First-principles data

gaseous CoF(iPr-amd)⁺, quintet, cation of: (N,N'-diisopropylacetamidinato)fluorocobalt / ωB97X-D3(BJ) (remark: a ground state's spin is unsure) / Hirshfeld charge on the Co atom: 0.58 e / Hirshfeld charge on the F atom: -0.30 e / Hirshfeld charge on the N,N'-diisopropylacetamidinato ligand: 0.72 e / Hirshfeld spin population on the Co atom: 2.77 / Hirshfeld spin population on the F atom: 0.15 / Hirshfeld spin population on the N,N'-diisopropylacetamidinato ligand: 1.08
gaseous Co(CO)2(NO)(SMe2), name: dicarbonyl(dimethyl sulfide)(nitrosyl)cobalt / ωB97X-D3(BJ) / Hirshfeld charge on the Co atom: -0.03 e / Hirshfeld charge on each carbonyl ligand: -0.01 e / Hirshfeld charge on the nitrosyl ligand: -0.20 e / Hirshfeld charge on the dimethyl sulfide ligand: 0.25 e
gaseous Co(CO)(NO)(NMe3)⁻, doublet, anion of: carbonyl(nitrosyl)(trimethylamine)cobalt / ωB97X-D3(BJ) / Hirshfeld charge on the Co atom: -0.13 e / Hirshfeld charge on the carbonyl ligand: -0.44 e / Hirshfeld charge on the nitrosyl ligand: -0.49 e / Hirshfeld charge on the trimethylamine ligand: 0.05 e / Hirshfeld spin population on the Co atom: -1.16 / Hirshfeld spin population on the carbonyl ligand: 0.50